Q: What does PBE give for monoclinic intermetallic Li₂Ag₅ [C2/m]?
A: The shortest interatomic contact is 2.753 Å.

Q: What does PBEsol give for monoclinic intermetallic CuAl₆ [C2/m]?
A: The shortest interatomic contact is 2.681 Å.

Task: estimate the PBE result for monoclinic GeSnO₄ [P2₁/c].
Answer: shortest interatomic contact 1.887 Å

Task: estimate the PBE result for monoclinic intermetallic Ru₃Rh₄ [C2/m].
Answer: shortest interatomic contact 2.636 Å

Q: What does LDA give for the (100) face of VO₂(R) (film 11.3 angstroms in thickness) (remark: doubtful)?
A: The shortest interatomic contact is 1.714 Å.

Q: What does PBEsol give for monoclinic intermetallic Fe₄Co [C2/m] (remark: doubtful)?
A: The shortest interatomic contact is 2.401 Å.

Q: What does PBEsol give for Mn2Cu3 [C2/m]?
A: The shortest interatomic contact is 2.530 Å.

Q: What does PBEsol give for monoclinic Ca₂VN₃ (calcium vanadium nitride) [C2/c]?
A: The shortest interatomic contact is 1.740 Å.

Q: What does PBE give for MoP2 [C2/m]?
A: The shortest interatomic contact is 2.211 Å.

Q: What does PBEsol give for monoclinic intermetallic MnFe₆ [C2/m]?
A: The shortest interatomic contact is 2.407 Å.

Task: estimate the PBEsol result for monoclinic intermetallic Rh₂CoNi₂Al₅ [C2/m].
Answer: shortest interatomic contact 2.445 Å

Task: estimate the PBEsol result for monoclinic Ga₂Al₃P₄As [Cm].
Answer: shortest interatomic contact 2.363 Å

Q: What does PBE give for monoclinic Sb₄S₃Te₃ [C2/m]?
A: The shortest interatomic contact is 2.662 Å.

Task: estimate the PBE result for monoclinic Ti₄CN [C2/m].
Answer: shortest interatomic contact 2.067 Å

Task: estimate the PBEsol result for Co3Al4 [C2/m].
Answer: shortest interatomic contact 2.361 Å

Task: estimate the PBE result for monoclinic ScBN₂ [C2/m].
Answer: shortest interatomic contact 1.422 Å

Q: What does PBEsol give for monoclinic Mg₅Zn₂O₇ (magnesium zinc oxide) [C2/m]?
A: The shortest interatomic contact is 2.082 Å.

Q: What does PBE give for monoclinic intermetallic TaV₄ [C2/m]?
A: The shortest interatomic contact is 2.527 Å.

Task: estimate the PBEsol result for Mg2ZnO3 [C2/m].
Answer: shortest interatomic contact 2.091 Å

Q: What does PBEsol give for IrBi2 [P21/c]?
A: The shortest interatomic contact is 2.692 Å.

Q: What does PBE give for thortveitite-type In₂Ge₂O₇?
A: The shortest interatomic contact is 1.759 Å.

Task: estimate the PBE result for Mn2AlAs [P21].
Answer: shortest interatomic contact 2.346 Å

Q: What does PBEsol give for monoclinic Al₂Si₂O₇ [C2/c]?
A: The shortest interatomic contact is 1.598 Å.

Task: estimate the PBE result for monoclinic In₂ScAlN₄ (indium scandium aluminum nitride) [Cm].
Answer: shortest interatomic contact 1.924 Å

Task: estimate the PBEsol result for Cu3Al2 [C2/m].
Answer: shortest interatomic contact 2.523 Å

Task: estimate the PBE result for monoclinic Cs₄RbF₅ (cesium rubidium fluoride) [C2/m].
Answer: shortest interatomic contact 2.936 Å

Task: estimate the PBEsol result for RuNiGe2 [P21/m].
Answer: shortest interatomic contact 2.370 Å

Task: estimate the PBE result for monoclinic InGaS₃ (indium gallium sulfide) [Cm].
Answer: shortest interatomic contact 2.343 Å

Task: estimate the PBEsol result for monoclinic SnSiO₄ [P2₁/c].
Answer: shortest interatomic contact 1.743 Å

Q: What does LDA give for monoclinic WMoSi₄ (tungsten molybdenum silicide) [C2/m]?
A: The shortest interatomic contact is 2.568 Å.

Task: estimate the r2SCAN result for monoclinic TiTaGe₂Si₂ [C2].
Answer: shortest interatomic contact 2.547 Å

Q: What does PBEsol give for monoclinic MnWO₄ (manganese tungsten oxide) [P2/c]?
A: The shortest interatomic contact is 1.819 Å.